Computed values

Sr2AlTaO6 [C2/m] was studied in PBEsol, where its mean bond length between the O site and its 2 nearest neighbours equals 1.945 Å.